DFT results

rhombohedral Pb2SSe (R-3m, no. 166)
functional: PBEsol
elastic stiffness constant C33: 81.35 GPa
elastic stiffness constant C44: 49.56 GPa
Voigt-Reuss-Hill Poisson ratio ν_VRH: 0.266
longitudinal sound speed in the polycrystalline material: 3.501 km s⁻¹
transverse acoustic velocity vT in polycrystalline form: 1.977 km s⁻¹
Debye temperature from elastic constants: 218.2 K

cubic dilithium oxide (Li2O) (Fm-3m, no. 225), +1.6% uniaxial strain along [110]
functional: PBEsol
calculated minimum direct band gap: 5.288 eV

rhombohedral AlB3As4 (R3m, no. 160), at 16 GPa
functional: r²SCAN
near-Fermi-level density of states (DOS, window half-width ≈ 0.2 eV): 0.085 states/eV per atom

tetragonal GaAl4As4P (I-4m2, no. 119)
functional: PET-OMat-S (machine-learned potential)
bulk modulus B0: 68 GPa

monoclinic BaSrSc2S6 (Cm, no. 8)
functional: PBEsol
cell volume per atom: 24.6 Å3/atom

monoclinic Rb2NaInI4 (P2/m, no. 10)
functional: PBE0
calculated E_gap: 4.14 eV

rhombohedral BaMg2As2O8 (R-3, no. 148)
functional: SevenNet-l3i5 (machine-learned potential)
ΔHf: -2.13 eV per atom

cubic beryllium monoxide (BeO) (F-43m, no. 216), -1% biaxial strain in the (110) plane
functional: r²SCAN
D_calc: 3.073 g/cc
avg. NN distance rNN: 1.632 Å
min. O–1NN distance: 1.632 Å
first-shell O bond distance (max.): 1.643 Å
out-of-plane strain normal to (110): 0.400 %
measured: unstrained BeO (bromellite, P63mc): density 3.017 g/cm³ (single crystal, natural crystals, about 98% BeO)

orthorhombic CGe2Si5 (Pmm2, no. 25)
functional: r²SCAN
lowest Γ-point phonon frequency excluding acoustic modes (imaginary reported as negative): 90.90 cm⁻¹

MgHgZnSe3 (Pmm2)
functional: r²SCAN
remark: without LO-TO splitting
ω_max(Γ): 328 cm⁻¹

rhombohedral HfSH2 (R3m, no. 160), on the lattice of HfSeH2
functional: HISS
calculated minimum direct band gap: 1.765 eV

NaLi3Se2 (P-4m2)
functional: PET-MAD-S 1.6+D3(BJ) (machine-learned potential)
cell volume per atom: 19.4 Å3/atom

hexagonal W2AlC (P63/mmc, no. 194), -0.75% biaxial strain in the (10-10) plane
functional: r²SCAN
near-Fermi-level density of states (DOS, window half-width ≈ 0.2 eV): 0.572 states/eV per atom
E(ε) − E(0): 1.802 meV/atom
average in-plane normal stress (+ tensile, − compressive): -3.242 GPa

tetragonal LaCu2BiO2Se2 (P4mm, no. 99)
functional: r²SCAN
remark: doubtful
mh* (harmonic average over directions): 1.020 m0

hexagonal SrPdSb (P-6m2, no. 187), +2% uniaxial strain along [1-100]
functional: HSE06
lowest Γ-point phonon frequency excluding acoustic modes (imaginary reported as negative): 81.92 cm⁻¹

CaTa2O6 (P4/mmm)
functional: r2SCAN+rVV10
calculated minimum direct band gap: 3.271 eV

tetragonal AgCuMnSiTe4 (I-4, no. 82)
functional: PET-OMat-S (machine-learned potential)
ΔHf: -0.09 eV per atom

trigonal AlB2P3 (P3m1, no. 156), -0.75% uniaxial strain along [0001]
functional: r²SCAN
cell volume per atom: 14.3 Å3/atom

cubic CsYbCl3, +2.4% uniaxial strain along [110]
functional: MACE-MPA-0 (machine-learned potential)
cell volume per atom: 32.6 Å3/atom

orthorhombic TaWMo4 (Cmmm, no. 65), -2% biaxial strain in the (010) plane
functional: EAM (force field)
lowest Γ-point phonon frequency excluding acoustic modes (imaginary reported as negative): 134.6 cm⁻¹

tetragonal Zr2TiAu (P4/mmm, no. 123)
functional: PBEsol
calculated E_gap: 0.00 eV

trigonal BaTiAs2O8 (P-3, no. 147)
functional: SevenNet-0 (machine-learned potential)
elastic stiffness constant C44: 24.97 GPa
Voigt-Reuss-Hill Poisson ratio ν_VRH: 0.239
longitudinal sound speed in the polycrystalline material: 4.215 km s⁻¹
transverse acoustic velocity vT in polycrystalline form: 2.469 km s⁻¹
Debye temperature from elastic constants: 329.2 K

orthorhombic Ga3AlSbAs3 (Amm2, no. 38)
functional: r²SCAN
D_calc: 4.985 g/cc
avg. NN distance rNN: 2.478 Å
a-axis length: 4.092 Å
b-axis length: 8.190 Å
c: 11.58 Å
average distance from the Sb site to its 4 nearest neighbors: 2.587 Å

LaTiAlGe2 (I-4m2)
functional: r²SCAN
cell volume per atom: 20.3 Å3/atom

monoclinic In4AlAsN2Sb2 (Cm, no. 8)
functional: PET-OMat-S (machine-learned potential)
Voigt–Reuss–Hill shear modulus: 25.76 GPa
E_VRH: 67.69 GPa
largest normal-mode wavenumber at the simulation cell's Brillouin-zone center: 633.9 cm⁻¹
Voigt-Reuss-Hill Poisson ratio ν_VRH: 0.314
longitudinal sound speed in the polycrystalline material: 4.048 km s⁻¹
transverse acoustic velocity vT in polycrystalline form: 2.109 km s⁻¹

ZnGa2Se3S (Cm)
functional: r²SCAN
ΔHf: -0.79 eV per atom

SnGe2C (R3m)
functional: optB86b-vdW
calculated E_gap: 0.00 eV

Ca3In2Al (Cmmm)
functional: HSE06
cell volume per atom: 27.7 Å3/atom

InAl3Se4 (P63mc)
functional: LDA
me*: 0.45 m0

tetragonal distrontium silicate (Sr2SiO4) (I4/mmm, no. 139)
functional: rigid-ion Morse (force field)
cell volume per atom: 12.5 Å3/atom

monoclinic CdSbO2F (P21/m, no. 11), +1% biaxial strain in the (100) plane
functional: r2SCAN+D3(BJ)
E(ε) − E(0): 1.307 meV/atom
average in-plane normal stress (+ tensile, − compressive): 1.362 GPa

tetragonal B3As2Sb (I-4m2, no. 119), at 2.5 GPa
functional: rMS-RPBEl
cell volume per atom: 15.1 Å3/atom